Relaxed structures from a DFT study of O on C's site at the Frank partial of interstitial type in C (Fd-3m)

They can include metastable forms and reference structures, such as a clean host or a free molecule. Learned potentials proposed many of the starting structures, and made any amorphous part.

The defect in the dipole's cell (C623O, charge -2), relaxed in r2SCAN with forces of up to 0.23 eV/Å left:
624
Lattice="13.1884 -13.3421 0.0001 13.2961 13.3421 0.0001 0 0 10.0687" pbc="T T T"
C 16.67 -8.169 0
C 16.698 -6.65 0.021
C 12.285 -6.462 0.006
C 18.182 -6.288 0.039
C 9.332 -6.062 0.003
C 13.762 -5.965 0.018
C 18.209 -4.746 0.047
C 9.318 -4.497 0.026
C 13.778 -4.423 0.04
C 19.699 -4.416 0.028
C 10.799 -3.912 0.042
C 19.739 -2.912 0.037
C 18.085 0.421 0.009
C 18.271 1.946 0.026
C 15.327 3.933 0.035
C 12.343 4.424 0.043
C 16.802 4.538 0.019
C 12.348 5.965 0.019
C 16.779 6.099 0
C 7.928 6.229 0.044
C 13.823 6.473 0.005
C 9.406 6.617 0.027
C 9.429 8.147 0.006
C 15.274 -3.963 0.052
C 15.31 -2.387 0.076
C 10.793 -2.343 0.072
C 7.785 -1.936 0.082
C 16.82 -1.939 0.099
C 12.305 -1.816 0.076
C 12.317 -0.25 0.102
C 16.773 -0.236 0.115
C 13.824 0.256 0.094
C 13.837 1.826 0.072
C 9.326 1.916 0.121
C 10.83 2.385 0.089
C 15.347 2.361 0.059
C 6.37 2.732 0.088
C 10.848 3.95 0.06
C 6.425 4.307 0.067
C 7.903 4.673 0.063
C 9.335 0.303 0.184
C 7.855 -0.169 0.29
C 5.323 -0.9 1.009
C 3.867 -0.722 1.076
C 3.858 0.712 1.098
C 22.137 0.733 1.135
C 20.652 0.924 1.101
C 2.522 1.256 1.149
C 12.976 -12.577 1.169
C 15.841 -10.59 1.208
C 11.573 -10.528 1.202
C 12.997 -10.01 1.212
C 8.631 -8.684 1.227
C 13.009 -8.497 1.237
C 10.089 -8.06 1.237
C 14.469 -8.021 1.248
C 7.138 -6.289 1.243
C 7.118 -4.737 1.245
C 4.114 -3.129 1.192
C 21.932 -3.116 1.236
C 23.418 -2.751 1.218
C 5.546 -2.384 1.183
C 23.502 -1.244 1.18
O 19.191 -1.082 1.249
C 22.132 -0.701 1.156
C 24.888 1.277 1.17
C 20.529 2.431 1.2
C 4.152 3.106 1.224
C 21.972 3.158 1.206
C 18.998 4.783 1.246
C 18.975 6.333 1.241
C 16.011 8.087 1.232
C 13.085 8.503 1.236
C 17.469 8.719 1.219
C 13.084 10.018 1.211
C 14.506 10.541 1.195
C 14.471 12.075 1.159
C 13.085 12.585 1.171
C 17.392 -8.74 1.258
C 18.914 -6.879 1.304
C 10.075 -6.528 1.258
C 14.49 -6.503 1.271
C 15.971 -6.081 1.284
C 11.547 -5.96 1.27
C 20.417 -4.987 1.297
C 15.999 -4.541 1.304
C 11.546 -4.413 1.294
C 17.477 -4.153 1.316
C 8.571 -4.026 1.289
C 13.042 -3.894 1.304
C 17.534 -2.599 1.333
C 8.54 -2.413 1.329
C 13.057 -2.338 1.328
C 19.052 -2.349 1.319
C 10.045 -1.829 1.342
C 14.575 -1.84 1.337
C 11.577 1.845 1.348
C 16.105 1.85 1.336
C 13.089 2.346 1.329
C 17.595 2.442 1.317
C 13.088 3.902 1.305
C 8.624 4.08 1.332
C 17.55 4.058 1.282
C 14.58 4.43 1.29
C 10.113 4.503 1.314
C 5.698 4.917 1.305
C 14.567 5.978 1.267
C 10.132 6.053 1.29
C 11.615 6.493 1.274
C 16.035 6.559 1.253
C 7.203 6.819 1.305
C 11.626 8.017 1.25
C 8.707 8.715 1.264
C 14.586 -0.266 1.362
C 10.072 -0.235 1.405
C 11.573 0.274 1.371
C 16.107 0.251 1.376
C 7.088 2.085 1.419
C 8.589 2.491 1.37
C 7.121 0.431 1.663
C 5.727 -0.068 2.158
C 4.629 1.044 2.345
C 13.657 -12.066 2.429
C 3.347 -2.724 2.437
C 3.238 -1.24 2.366
C 21.366 -1.023 2.435
C 1.845 -0.752 2.403
C 24.217 -0.746 2.424
C 20.237 0.243 2.384
C 1.841 0.755 2.411
C 24.222 0.765 2.414
C 22.833 1.259 2.394
C 12.407 12.074 2.431
C 13.703 -10.529 2.464
C 15.148 -10.052 2.473
C 10.856 -10.029 2.466
C 15.188 -8.555 2.501
C 10.835 -8.523 2.491
C 16.672 -8.167 2.519
C 12.285 -7.985 2.501
C 7.873 -6.723 2.503
C 16.702 -6.644 2.541
C 12.288 -6.459 2.524
C 9.334 -6.06 2.521
C 13.766 -5.961 2.535
C 9.318 -4.497 2.543
C 6.381 -4.307 2.491
C 6.32 -2.754 2.478
C 21.216 -2.529 2.497
C 4.86 2.512 2.477
C 19.799 2.833 2.502
C 22.74 2.75 2.453
C 19.738 4.368 2.501
C 16.805 4.532 2.537
C 21.191 5.087 2.494
C 12.348 5.965 2.536
C 16.78 6.096 2.515
C 13.823 6.473 2.521
C 9.406 6.618 2.546
C 18.242 6.769 2.499
C 13.815 7.999 2.498
C 9.429 8.148 2.524
C 18.215 8.302 2.485
C 15.263 8.546 2.484
C 10.907 8.551 2.505
C 15.23 10.048 2.457
C 10.934 10.054 2.478
C 12.377 10.536 2.464
C 18.185 -6.281 2.563
C 18.214 -4.73 2.575
C 13.785 -4.418 2.557
C 19.697 -4.389 2.589
C 15.286 -3.955 2.567
C 10.8 -3.911 2.559
C 19.748 -2.857 2.588
C 15.329 -2.379 2.587
C 10.795 -2.343 2.589
C 7.785 -1.936 2.599
C 16.869 -1.927 2.593
C 12.309 -1.815 2.592
C 12.324 -0.25 2.617
C 16.939 -0.303 2.609
C 13.84 0.256 2.609
C 13.843 1.824 2.59
C 9.326 1.916 2.638
C 18.41 2.012 2.618
C 10.831 2.385 2.606
C 15.353 2.359 2.58
C 6.37 2.732 2.606
C 10.848 3.95 2.577
C 15.329 3.932 2.554
C 6.425 4.307 2.586
C 12.344 4.423 2.56
C 7.903 4.674 2.583
C 7.927 6.231 2.566
C 9.335 0.303 2.701
C 7.854 -0.169 2.807
C 18.708 0.367 2.844
C 5.323 -0.9 3.526
C 3.867 -0.722 3.593
C 3.857 0.712 3.615
C 22.247 0.751 3.642
C 20.829 0.992 3.615
C 12.982 -12.576 3.686
C 15.842 -10.589 3.725
C 11.578 -10.525 3.719
C 13.001 -10.008 3.729
C 8.644 -8.674 3.747
C 4.114 -3.128 3.708
C 23.43 -2.752 3.734
C 5.546 -2.384 3.7
C 23.549 -1.249 3.684
C 22.214 -0.695 3.654
C 2.522 1.256 3.666
C 24.898 1.28 3.686
C 20.584 2.462 3.738
C 4.152 3.107 3.742
C 21.993 3.175 3.731
C 16.011 8.089 3.746
C 17.469 8.72 3.735
C 13.086 10.018 3.727
C 14.508 10.541 3.711
C 14.474 12.075 3.675
C 13.089 12.586 3.685
C 17.393 -8.738 3.775
C 13.012 -8.493 3.754
C 10.095 -8.055 3.756
C 14.474 -8.016 3.765
C 18.915 -6.874 3.824
C 10.078 -6.525 3.775
C 14.496 -6.493 3.788
C 7.138 -6.287 3.761
C 15.982 -6.065 3.802
C 11.549 -5.958 3.787
C 20.416 -4.974 3.824
C 7.118 -4.736 3.762
C 16.013 -4.512 3.823
C 11.548 -4.411 3.811
C 17.504 -4.105 3.837
C 8.571 -4.026 3.806
C 13.044 -3.892 3.82
C 21.938 -3.114 3.753
C 8.54 -2.412 3.845
C 13.06 -2.336 3.842
C 14.582 -1.84 3.848
C 16.119 1.848 3.84
C 13.09 2.345 3.844
C 17.604 2.466 3.844
C 13.088 3.902 3.821
C 8.624 4.08 3.85
C 17.551 4.075 3.803
C 14.579 4.43 3.806
C 10.113 4.503 3.831
C 18.999 4.792 3.767
C 5.698 4.919 3.823
C 14.566 5.979 3.783
C 10.132 6.054 3.808
C 18.975 6.339 3.761
C 11.615 6.494 3.791
C 16.035 6.561 3.768
C 7.203 6.825 3.828
C 11.627 8.018 3.767
C 13.085 8.503 3.752
C 8.71 8.719 3.782
C 17.558 -2.496 3.863
C 19.044 -2.112 3.898
C 10.046 -1.829 3.858
C 14.606 -0.269 3.86
C 10.072 -0.236 3.92
C 16.154 0.245 3.871
C 11.576 0.274 3.885
C 11.578 1.845 3.864
C 7.087 2.085 3.936
C 8.588 2.491 3.887
C 19.055 -0.34 4.22
C 7.12 0.431 4.18
C 5.726 -0.067 4.675
C 20.41 0.125 4.752
C 13.659 -12.065 4.948
C 3.238 -1.24 4.884
C 21.47 -1.023 4.91
C 1.846 -0.752 4.921
C 24.235 -0.746 4.944
C 1.842 0.755 4.929
C 24.242 0.766 4.943
C 4.628 1.045 4.862
C 22.864 1.263 4.921
C 13.704 -10.528 4.982
C 15.149 -10.05 4.99
C 10.865 -10.025 4.987
C 15.19 -8.552 5.018
C 10.839 -8.52 5.009
C 16.674 -8.162 5.035
C 12.287 -7.984 5.018
C 7.873 -6.722 5.021
C 12.289 -6.458 5.041
C 9.334 -6.06 5.038
C 6.381 -4.306 5.008
C 6.32 -2.753 4.995
C 3.347 -2.724 4.954
C 21.239 -2.509 5.008
C 4.86 2.512 4.994
C 19.797 2.815 5.016
C 22.755 2.754 4.976
C 19.734 4.365 5.019
C 21.193 5.086 5.012
C 16.776 6.105 5.029
C 13.823 6.474 5.037
C 18.24 6.775 5.016
C 13.815 8 5.014
C 9.43 8.15 5.041
C 18.214 8.305 5.002
C 15.263 8.547 5
C 10.909 8.551 5.022
C 15.231 10.048 4.974
C 10.94 10.053 4.996
C 12.382 10.535 4.982
C 12.418 12.074 4.951
C 16.706 -6.635 5.057
C 18.189 -6.268 5.077
C 13.766 -5.96 5.052
C 18.217 -4.703 5.09
C 9.318 -4.496 5.06
C 13.783 -4.418 5.074
C 19.691 -4.34 5.093
C 15.281 -3.953 5.085
C 10.8 -3.911 5.075
C 19.741 -2.749 5.108
C 15.312 -2.384 5.109
C 10.795 -2.343 5.104
C 7.785 -1.935 5.115
C 16.817 -1.921 5.133
C 12.309 -1.815 5.106
C 12.325 -0.251 5.128
C 13.845 0.257 5.121
C 13.843 1.824 5.103
C 18.34 2.004 5.123
C 10.83 2.385 5.122
C 15.354 2.356 5.095
C 6.37 2.732 5.123
C 10.848 3.95 5.094
C 15.328 3.934 5.067
C 6.425 4.308 5.102
C 12.343 4.424 5.076
C 16.8 4.548 5.051
C 7.903 4.675 5.1
C 12.348 5.966 5.052
C 7.927 6.234 5.082
C 9.407 6.619 5.063
C 16.819 -0.292 5.196
C 9.334 0.303 5.217
C 9.325 1.915 5.154
C 7.854 -0.17 5.323
C 18.275 0.193 5.344
C 5.322 -0.9 6.044
C 3.866 -0.722 6.111
C 3.857 0.712 6.133
C 20.773 0.932 6.086
C 12.985 -12.576 6.209
C 15.842 -10.588 6.243
C 11.581 -10.526 6.24
C 13.002 -10.008 6.248
C 4.113 -3.128 6.226
C 5.546 -2.383 6.218
C 23.56 -1.249 6.205
C 22.23 -0.697 6.171
C 22.226 0.743 6.151
C 2.521 1.257 6.185
C 24.902 1.279 6.211
C 20.56 2.432 6.239
C 21.986 3.162 6.244
C 13.087 10.018 6.245
C 14.508 10.541 6.23
C 14.475 12.075 6.195
C 13.092 12.586 6.207
C 8.639 -8.68 6.264
C 17.393 -8.736 6.292
C 13.012 -8.493 6.272
C 10.093 -8.058 6.273
C 14.474 -8.016 6.282
C 18.915 -6.868 6.337
C 10.077 -6.527 6.293
C 14.495 -6.495 6.305
C 7.138 -6.285 6.278
C 15.98 -6.066 6.319
C 11.547 -5.96 6.304
C 20.412 -4.951 6.334
C 7.118 -4.735 6.279
C 16.006 -4.517 6.34
C 11.545 -4.413 6.328
C 8.571 -4.025 6.323
C 13.039 -3.895 6.337
C 21.942 -3.111 6.269
C 23.435 -2.751 6.252
C 4.152 3.108 6.258
C 13.086 3.903 6.336
C 17.538 4.089 6.308
C 14.576 4.433 6.321
C 10.113 4.502 6.348
C 18.997 4.797 6.281
C 5.699 4.922 6.338
C 14.565 5.981 6.299
C 10.133 6.053 6.324
C 18.975 6.342 6.276
C 11.615 6.493 6.308
C 16.032 6.565 6.285
C 7.2 6.834 6.337
C 11.628 8.018 6.284
C 16.01 8.09 6.264
C 13.086 8.503 6.27
C 8.71 8.724 6.296
C 17.468 8.721 6.253
C 17.495 -4.106 6.354
C 17.534 -2.509 6.387
C 8.54 -2.412 6.362
C 13.051 -2.34 6.36
C 19.03 -2.111 6.433
C 10.045 -1.829 6.374
C 14.562 -1.846 6.37
C 14.572 -0.268 6.392
C 10.071 -0.236 6.435
C 16.074 0.237 6.422
C 11.571 0.274 6.399
C 11.574 1.845 6.378
C 16.097 1.853 6.369
C 13.084 2.346 6.359
C 8.589 2.49 6.404
C 17.591 2.488 6.354
C 8.624 4.078 6.366
C 7.087 2.084 6.453
C 18.978 -0.425 6.701
C 7.12 0.43 6.697
C 5.726 -0.068 7.192
C 20.351 0.091 7.224
C 3.237 -1.24 7.403
C 21.446 -1.035 7.411
C 1.845 -0.752 7.441
C 1.841 0.755 7.449
C 4.628 1.044 7.379
C 22.837 1.257 7.438
C 13.657 -12.066 7.47
C 13.703 -10.529 7.501
C 15.148 -10.051 7.508
C 10.858 -10.03 7.504
C 15.189 -8.553 7.535
C 10.835 -8.524 7.526
C 12.284 -7.987 7.536
C 7.875 -6.72 7.538
C 6.381 -4.306 7.526
C 6.32 -2.753 7.513
C 3.347 -2.724 7.473
C 21.232 -2.519 7.522
C 24.229 -0.747 7.468
C 24.226 0.764 7.461
C 4.86 2.512 7.511
C 22.743 2.747 7.492
C 19.777 2.83 7.52
C 19.742 4.374 7.529
C 21.191 5.091 7.526
C 16.774 6.105 7.547
C 18.24 6.774 7.534
C 13.815 8 7.533
C 18.214 8.304 7.52
C 15.263 8.547 7.519
C 10.909 8.55 7.539
C 15.231 10.048 7.493
C 10.939 10.053 7.515
C 12.381 10.535 7.501
C 12.414 12.074 7.473
C 16.673 -8.164 7.552
C 16.703 -6.639 7.573
C 12.286 -6.461 7.558
C 18.187 -6.272 7.592
C 9.333 -6.059 7.555
C 13.762 -5.965 7.569
C 18.212 -4.711 7.605
C 9.318 -4.496 7.577
C 13.776 -4.426 7.591
C 19.689 -4.35 7.605
C 15.268 -3.965 7.604
C 10.799 -3.911 7.593
C 19.732 -2.763 7.634
C 15.293 -2.404 7.629
C 10.793 -2.344 7.622
C 7.785 -1.935 7.633
C 12.301 -1.817 7.625
C 12.311 -0.25 7.645
C 13.808 0.255 7.639
C 13.826 1.827 7.619
C 18.356 2.113 7.599
C 10.83 2.385 7.639
C 15.331 2.365 7.609
C 6.37 2.731 7.639
C 10.848 3.95 7.611
C 15.32 3.939 7.583
C 6.425 4.307 7.617
C 12.343 4.424 7.593
C 16.794 4.552 7.565
C 7.903 4.673 7.612
C 12.348 5.966 7.57
C 7.927 6.231 7.594
C 13.823 6.474 7.555
C 9.407 6.618 7.577
C 9.43 8.148 7.556
C 16.783 -1.952 7.656
C 16.778 -0.343 7.727
C 9.334 0.303 7.734
C 9.326 1.915 7.671
C 7.855 -0.17 7.84
C 18.244 0.025 7.871
C 5.323 -0.9 8.561
C 3.867 -0.722 8.628
C 3.858 0.712 8.65
C 20.732 0.926 8.599
C 12.974 -12.577 8.729
C 4.114 -3.129 8.744
C 5.546 -2.384 8.735
C 23.536 -1.25 8.724
C 22.193 -0.705 8.69
C 22.187 0.734 8.667
C 2.522 1.256 8.702
C 24.884 1.277 8.731
C 20.543 2.424 8.747
C 14.507 10.541 8.748
C 14.471 12.075 8.715
C 13.084 12.585 8.728
C 15.841 -10.59 8.76
C 11.572 -10.529 8.758
C 12.997 -10.011 8.765
C 8.633 -8.684 8.779
C 17.392 -8.739 8.808
C 13.009 -8.496 8.789
C 10.089 -8.061 8.79
C 14.47 -8.02 8.799
C 10.075 -6.529 8.81
C 14.491 -6.499 8.822
C 7.138 -6.286 8.795
C 15.975 -6.074 8.836
C 11.545 -5.962 8.822
C 20.416 -4.989 8.839
C 7.118 -4.735 8.797
C 11.544 -4.415 8.846
C 8.571 -4.025 8.84
C 21.939 -3.119 8.785
C 23.428 -2.754 8.769
C 17.574 2.504 8.832
C 4.152 3.106 8.775
C 21.974 3.157 8.756
C 17.539 4.088 8.825
C 14.576 4.432 8.841
C 18.995 4.793 8.795
C 14.565 5.979 8.818
C 10.133 6.053 8.841
C 18.975 6.339 8.793
C 11.615 6.493 8.825
C 16.034 6.561 8.805
C 7.204 6.818 8.845
C 11.626 8.018 8.802
C 16.011 8.088 8.783
C 13.085 8.503 8.788
C 8.71 8.713 8.81
C 17.469 8.72 8.771
C 13.085 10.018 8.764
C 18.914 -6.879 8.851
C 16 -4.528 8.857
C 17.486 -4.125 8.871
C 13.036 -3.898 8.856
C 17.529 -2.538 8.906
C 8.54 -2.412 8.88
C 13.048 -2.343 8.88
C 10.045 -1.829 8.893
C 14.552 -1.85 8.888
C 14.541 -0.271 8.896
C 16.013 0.231 8.918
C 11.57 0.275 8.921
C 11.574 1.846 8.899
C 16.075 1.856 8.857
C 13.084 2.347 8.879
C 8.589 2.491 8.921
C 13.086 3.903 8.856
C 8.624 4.079 8.882
C 10.113 4.502 8.865
C 5.697 4.917 8.853
C 19.02 -2.176 8.962
C 10.071 -0.235 8.955
C 7.088 2.085 8.97
C 18.912 -0.397 9.187
C 7.121 0.431 9.215
C 5.727 -0.068 9.71
C 20.285 0.077 9.751
C 3.238 -1.24 9.919
C 21.388 -1.043 9.932
C 4.629 1.044 9.896
C 13.656 -12.067 9.984
C 13.701 -10.53 10.017
C 15.146 -10.053 10.025
C 10.85 -10.034 10.02
C 10.831 -8.527 10.043
C 6.381 -4.307 10.043
C 6.321 -2.754 10.03
C 3.347 -2.724 9.99
C 21.216 -2.546 10.036
C 1.845 -0.752 9.957
C 24.203 -0.747 9.989
C 1.84 0.754 9.964
C 24.2 0.761 9.982
C 22.797 1.249 9.962
C 4.86 2.512 10.028
C 22.729 2.743 10.008
C 19.779 2.8 10.029
C 19.726 4.351 10.042
C 21.186 5.081 10.042
C 18.215 8.302 10.037
C 15.263 8.546 10.037
C 15.23 10.047 10.01
C 10.934 10.054 10.033
C 12.375 10.536 10.019
C 12.398 12.075 9.993
C 15.186 -8.557 10.053
C 12.282 -7.988 10.053
C 7.871 -6.726 10.054
C 18.241 6.77 10.051
C 13.815 7.999 10.05
C 10.906 8.551 10.057
